{"compound": "rutile GeO2", "space_group": "P42/mnm", "system": "F on O's site next to a vacancy of O, charge 0, spin 1/2, about C2v symmetry, nucleus: Ge with 4 O at 1.87 to 1.99 Å, with the most spin, mean of 2 alike", "method": "HSE", "⁷³Ge NQCC (eQV_zz/h) [MHz]": 54.9, "quadrupole asymmetry parameter": 0.47, "Voronoi atomic spin population ρ [electrons]": 0.272, "spin-up minus spin-down s occupation in the atom's PAW sphere [electrons]": 0.226, "p-orbital spin population in the atom's PAW sphere [electrons]": 0.039, "d contribution to the site's PAW-sphere spin magnetisation [electrons]": 0.002}